* the reactant complex of the gas-phase ligand exchange MoO2Cl2 + BH3 → MoH(O)2Cl + BH2Cl, singlet: ωB97M-V//ωB97X-D3(BJ) (remark: not checked against measurements) enthalpy at 298 K relative to the separated reactants -72.0 kJ/mol
* gas-phase dissociative electron attachment e⁻ + Hf(CH2tBu)Cl3 → Hf(CH2tBu)Cl2 + Cl⁻: B2GP-PLYP-D3(BJ)//ωB97X-D3(BJ) (remark: not checked against measurements) thermochemical threshold energy at 0 K 1.93 eV
* zinc-blende SiGe, Feᵢ, an ordered alloy, charge +1, spin 3/2, about C3v symmetry, nucleus: Fe with 4 Si at 2.45 to 2.50 Å and 6 Ge at 2.77 to 2.85 Å, part of the defect and with the most spin: HSE06 (remark: transition-metal guests' couplings missed their lab check; the orbital term is left out, and may be large) isotropic ⁵⁷Fe hyperfine coupling a -14.4 MHz, axial ⁵⁷Fe hyperfine coupling b (A∥ = a + 2b) 2.28 MHz
* MoO₂(CH₃)F adsorbed on the Mo(110) surface: optB88-vdW//rev-vdW-DF2 (remark: the same calculation in rev-vdW-DF2 missed its lab check) formation energy (against Mo(s), CH4(g), HF(g), H2O(g) and H2(g)) -3.36 eV
* Sb–Ir pair (neutral atoms, isolated), lowest state found, E(AB) − E(A) − E(B): scalar-relativistic r2SCAN (remark: not checked against measurements) interaction energy (0.9 Å apart) 491.6 eV, interaction energy (1 Å apart) 311.3 eV
* CH₃F on Si-terminated NiSi₂(111): r2SCAN+rVV10//rev-vdW-DF2 (remark: the same calculation in rev-vdW-DF2 missed its lab check) adsorption energy (negative if bound) -0.18 eV, formation energy (against CH4(g), HF(g) and H2(g)) 1.02 eV
* clean TiN(100), bis(ethylcyclopentadienyl)ruthenium adsorbed on a full inhibitor layer of HCOOH (bound by HCOOH → CHO2* + ½ H2; 5.6 per nm²), less one molecule per cell,, slab cell with a surface area of 1.78 nm²: transition-state theory on optB88-vdW//r2SCAN+rVV10 (remark: not checked against measurements; with estimated vibrations) Arrhenius activation energy of molecular desorption (250 °C) 0.97 eV, log10 of the rate constant of molecular desorption in s⁻¹ (150 °C) 6.6, log10 of the rate constant of molecular desorption in s⁻¹ (250 °C) 8.9, log10 of the rate constant of molecular desorption in s⁻¹ (350 °C) 10.4
* reaction TaCp(CO)* → Ta(Cp)* + CO* on Si-terminated TaSi2(10-12): rev-vdW-DF2 (remark: this method missed its lab check; the surface itself rearranges) activation barrier from the adsorbed reactant 0.50 eV
* hexafluoroacetylacetone (enol) adsorbed on a free sheet of graphene, intact molecule, surface coverage 0.77 nm^-2: rev-vdW-DF2//r2SCAN+rVV10 (remark: not checked against measurements) adsorption energy (negative if bound) -0.54 eV
* Zn–Rh pair (neutral atoms, isolated), most stable electronic state found within the spin-unrestricted approach: scalar-relativistic r2SCAN net number of unpaired spins (0.3 Å apart) 1, net number of unpaired spins (0.35 Å apart) 3, net number of unpaired spins (0.4 Å apart) 3, net number of unpaired spins (0.45 Å apart) 3, net number of unpaired spins (0.5 Å apart) 1, net number of unpaired spins (0.6 Å apart) 1
* gas-phase reaction Bi(SiH3)Cl2 → BiCl2 + SiH3: a collision-limit estimate on r2SCAN-D4//PBE0-D3(BJ) (remark: not checked against measurements) log10 of an upper bound on the high-pressure rate constant in s⁻¹ (200 °C) -2.4, log10 of an upper bound on the high-pressure rate constant in s⁻¹ (300 °C) 1.1, log10 of an upper bound on the high-pressure rate constant in s⁻¹ (400 °C) 3.6
* pseudomorphic Ir/ML-WSe₂, where ML denotes a single layer of WSe₂, 2 ML thick: r2SCAN+rVV10 work function 4.91 eV, shortest distance from the first layer to substrate Se 2.46 Å, Bader charge per atom of the first layer 0.05 e, magnitude of the top layer's Hirshfeld spin moment per atom 1.13 μB, top layer's d-band centre relative to the Fermi level -2.04 eV
* perovskite SrTiO3 with 6 La for Sr and 6 Al for Ti in 8 formula units, one quasi-random cell, stress-free, space group Ama2, pseudocubic axes a ≤ b ≤ c: PBEsol (remark: not checked against measurements; omits the quantum motion that keeps real SrTiO3 non-polar; includes local shifts around the defects) mean polar displacement of Ti along a 0.000 Å, mean polar displacement of Ti along b 0.028 Å, mean polar displacement of Ti along c 0.028 Å, ionic polarization from formal charges 0.3 μC/cm²
* gas-phase reaction NiF → Ni + F: PBE0-D3(BJ) Ni-F distance to the leaving ligand in the reactant 1.731 Å, total Wiberg-Mayer bond order to the leaving ligand 0.58, relaxed force constant of the bond that breaks 349 N/m, Bader charge on the leaving ligand in the reactant -0.69 e, electronic dissociation energy to unrelaxed fragments 412 kJ/mol
* zincblende GaN with 18.8% Zr and 6.25% charge-compensating vacancies on the cation sublattice, cell and ions relaxed to zero stress, single Ga₃₆Zr₉N₄₈ SQS cell: r²SCAN (remark: not checked against measurements) lattice constant a 4.571 Å
* gaseous RuF2(OH), name: difluoro(hydroxo)ruthenium: r2SCAN-D4//ωB97X-D3(BJ) (remark: not checked against measurements; a ground state's spin is unsure) adiabatic electron affinity 2.14 eV
* third intermediate in the aqueous cleavage of the Si-O bond of SiF3-OSi(OH)3 (a cluster model of SiO2) by HF with HCl, 3 further explicit waters, etchant at 1 mol/L, its parts already together, associative path; at this point: adduct: B3LYP-D4/C-PCM Si-O distance (bond to the leaving group) 2.010 Å
* low quartz (SiO₂), Cd_Si, charge -2, atom: O with 1 Si at 1.56 Å and 1 Cd at 2.12 Å, 2.1 Å from the defect: HSE06 ΔSCF on r2SCAN geometries (remark: such values missed their lab check) core-level O 1s binding-energy shift (relative to the perfect crystal) -4.37 eV
* the reaction CH3NC* → CH2NC* + H* on W(110): rev-vdW-DF2 C-H distance in the transition state (breaking bond) 1.51 Å, magnitude of the transition state's imaginary frequency (rigid slab) 915 cm-1, net Bader charge on the adsorbate in the transition state -1.38 e, zero-point correction to the forward barrier -0.15 eV
* amorphous 1:3:6 indium-gallium-zinc oxide, O atom (bonded to 1 In, 1 Ga and 2 Zn; 2.59 Å from the defect) at an O vacancy holding one H (charge -1; as H on metal; the missing O was bonded to 1 In, 2 Ga and 1 Zn; nearest metals Ga at 1.7 Å, Ga at 1.7 Å, Zn at 1.9 Å, In at 2.6 Å and Ga at 3.2 Å): r²SCAN (remark: such values missed their lab check; a learned potential made the glass; metals trap two of the electrons, and in HSE06 such forms are almost never as stable as charge +1) quadrupole coupling C_Q of ¹⁷O -2.61 MHz, field-gradient asymmetry η 0.22
* Li on Ru's site in amorphous Ru50Ta50, mean over sites: PBEsol on r2SCAN geometries (remark: not checked against measurements; a learned potential made the glass; only 1 site gave a value; sites were chosen for an easy hop of the host's atom) binding energy to a neighbouring Ru vacancy (positive if they attract) -0.15 eV, barrier to hop into a neighbouring Ru vacancy 0.41 eV
* gas-phase dissociation CoCp(N2) → CoCp + N2: r2SCAN-D4//ωB97X-D3(BJ) (remark: not checked against measurements) bond dissociation energy at 0 K 1.59 eV
* bixbyite In₂O₃, vanadium replacing In, 6-fold O-coordinated In site, mean distance 2.19 Å, total magnetic moment 0 μB for q = +2 and 1 μB for q = +1: DD-r2SCAN (remark: the host also self-traps holes; such barriers missed their lab check, and real ones can be far lower) classical capture barrier from the configuration-coordinate curves (hole capture at charge +1) 0.19 eV, Marcus capture barrier (hole capture at charge +1) 0.09 eV
* Hf₀.₅Zr₀.₅O₂ (polar orthorhombic, No. 29) doped with Sc and Nb on 12.5% and 12.5% of the cation sites respectively, cell and ions relaxed to zero stress, single Hf₁₂Zr₁₂Sc₄Nb₄O₆₄ SQS cell: LDA (remark: not checked against measurements) mean optical permittivity 5.56